First-principles data

WMoO6 [R3m], -1% uniaxial strain along [0001] by AM05 => volume 14.0 Å³ per atom